{"formula": "bare Cu(111) vs. a-TiO₂ (4.1 OH/nm²)", "case": "initial uptake of HfCl4 after the inhibitor ethanol (100 Pa; a full layer wherever it stays), 10 Pa precursor partial pressure", "xc": "transition-state theory on optB88-vdW//r²SCAN+rVV10 (no better than guessing on published processes)", "remark": "r2SCAN+rVV10 missed its lab check on sticking probabilities; first steps on ideal surfaces, not a film's selectivity; one patch of a glass that a learned potential made; the limits are for a further step that takes 1 s or no time; this approach missed its lab check on selectivity; uptake on TiO2 may be too low", "lower limit of log10 of the uptake-rate ratio Cu(111)/TiO₂ at 150 °C": -8.1, "upper end of the range of log10(rate on Cu(111) / rate on TiO₂) for uptake at 150 °C": 0.0}